| crystal | symmetry | case | functional | result |
|---|---|---|---|---|
| Cu4TiTeS3 | Cm | - | PET-OMAD-S (machine-learned potential) | Hill-averaged shear modulus G_H 34.52 GPa; E_Hill 90.18 GPa; highest Gamma-point phonon wavenumber of the calculated cell 440.4 cm⁻¹; mixing enthalpy with respect to I-42m Cu4TiS4 and I-42m Cu4TiTe4 13.91 meV atom⁻¹; polycrystalline Poisson's ratio ν (Hill average) 0.306; polycrystalline P-wave velocity 4.796 km s⁻¹ |
| MnP-type NiSi | - | [010] axis strained by +2.25%, remaining dimensions unchanged | DFT (PBEsol) | dimensionless electron–phonon coupling λ_el-ph 0.195; electron MFP at 300 K 15.97 nm |